DFT results

Within r2SCAN meta-GGA, NiAs-type IrSb is found to have a spectral reflectance R(λ) at 450 nm of 44 %, a spectral reflectance R(λ) at 550 nm of 50 %, a spectral reflectance R(λ) at 633 nm of 54 % and a spectral reflectance R(λ) at 650 nm of 56 %.
intermetallic Ba5Pb3 (space group I4/mcm) was studied in r2SCAN meta-GGA, where its spectral reflectance R(λ) at 450 nm equals 43 %, its spectral reflectance R(λ) at 550 nm equals 45 %, its spectral reflectance R(λ) at 633 nm equals 49 % and its spectral reflectance R(λ) at 650 nm equals 48 %.
intermetallic SrLaAu2 (space group P4/mmm) was studied in r2SCAN meta-GGA, where its spectral reflectance R(λ) at 450 nm equals 24 %, its spectral reflectance R(λ) at 550 nm equals 63 %, its spectral reflectance R(λ) at 633 nm equals 63 % and its spectral reflectance R(λ) at 650 nm equals 61 %.
Within r²SCAN+rVV10, Nb2RhTe6 (niobium rhodium telluride) (space group C2/m) is found to have a spectral reflectance R(λ) at 450 nm of 41 %, a spectral reflectance R(λ) at 550 nm of 39 %, a spectral reflectance R(λ) at 633 nm of 40 % and a spectral reflectance R(λ) at 650 nm of 41 %.
Within r2SCAN meta-GGA, intermetallic CaZn11 (space group I41/amd) is found to have a spectral reflectance R(λ) at 450 nm of 74 %, a spectral reflectance R(λ) at 550 nm of 76 %, a spectral reflectance R(λ) at 633 nm of 72 % and a spectral reflectance R(λ) at 650 nm of 72 %.
Ca4Au5Si2 (calcium gold silicide) (space group P2/m) was studied in r2SCAN meta-GGA, where its spectral reflectance R(λ) at 450 nm equals 44 %, its spectral reflectance R(λ) at 550 nm equals 53 %, its spectral reflectance R(λ) at 633 nm equals 56 % and its spectral reflectance R(λ) at 650 nm equals 55 %.
Within r2SCAN meta-GGA, RbCuCoSe3 (space group P21/m) is found to have a spectral reflectance R(λ) at 450 nm of 36 %, a spectral reflectance R(λ) at 550 nm of 39 %, a spectral reflectance R(λ) at 633 nm of 36 % and a spectral reflectance R(λ) at 650 nm of 36 %.
Within r2SCAN meta-GGA, Hf3Ni4P4 (hafnium nickel phosphide) (space group Immm) is found to have a spectral reflectance R(λ) at 450 nm of 43 %, a spectral reflectance R(λ) at 550 nm of 47 %, a spectral reflectance R(λ) at 633 nm of 48 % and a spectral reflectance R(λ) at 650 nm of 50 %.
La2PtZn3Ga4 (space group P-4m2) was studied in r2SCAN meta-GGA, where its spectral reflectance R(λ) at 450 nm equals 54 %, its spectral reflectance R(λ) at 550 nm equals 57 %, its spectral reflectance R(λ) at 633 nm equals 59 % and its spectral reflectance R(λ) at 650 nm equals 59 %.
Heusler Ir2MnAl (space group Fm-3m) was studied in r2SCAN meta-GGA, where its spectral reflectance R(λ) at 450 nm equals 49 %, its spectral reflectance R(λ) at 550 nm equals 49 %, its spectral reflectance R(λ) at 633 nm equals 50 % and its spectral reflectance R(λ) at 650 nm equals 50 %.
Within r2SCAN meta-GGA, Ba3Au2Zn2 (space group Immm) is found to have a spectral reflectance R(λ) at 450 nm of 58 %, a spectral reflectance R(λ) at 550 nm of 62 %, a spectral reflectance R(λ) at 633 nm of 64 % and a spectral reflectance R(λ) at 650 nm of 65 %.
Hf5Zr2N2 (hafnium zirconium nitride) (space group C2/m) was studied in r2SCAN meta-GGA, where its spectral reflectance R(λ) at 450 nm equals 48 %, its spectral reflectance R(λ) at 550 nm equals 53 %, its spectral reflectance R(λ) at 633 nm equals 56 % and its spectral reflectance R(λ) at 650 nm equals 56 %.